Computed values

- low-density a-InGaZnO4 model with ρ = 5.24 g·cm⁻³, O atom (bonded to 2 In and 1 Ga at 1.82 to 2.19 Å), pristine, quenched model 6: HSE06 on r2SCAN geometries (remark: such values missed their lab check; a learned potential made the glass) NQCC C_Q for ¹⁷O 3.71 MHz